Simulation summary

tetragonal HfNi2Si2 (hafnium nickel silicide) [#139] (uniaxial [110] strain of -0.5%) was studied in HSE06, where its computed band gap equals 0.0 eV.
Within PET-MAD-S 1.6+D3(BJ) (machine-learned potential), rhombohedral Mg2Cd3Se3Te2 [#160] is found to have a bulk modulus of 45 GPa.
orthorhombic In4SiS3 [#65] was studied in r2SCAN+D4, where its computed band gap equals 0.0 eV.
MgCdSe2 [Amm2] was studied in PBEsol, where its onset of strong absorption (10 per μm) equals 2.797 eV, its reflectance at 589 nm equals 21.78 %, its refractive index at 589 nm equals 2.732, its extinction coefficient at 589 nm equals 0.209, its refractive index at 193 nm equals 2.353 and its extinction coefficient at 193 nm equals 1.978.
tetragonal intermetallic VMoPd8 [#83] (keeping the VMoNi8 lattice) was studied in r²SCAN, where its bulk modulus equals 730 GPa.
cubic intermetallic Ti3Ru [#223] was studied in r²SCAN, where its computed band gap equals 0.0 eV.
Within PBEsol, PtTi [Pnma] is found to have a density of states within about 0.4 eV of the Fermi level of 0.876 states/eV per atom and an energy relative to the P213 structure of -142.9 meV/atom.
Within WC, NiAgPd2In2 [P3m1] is found to have a formation energy of -0.3 eV/atom.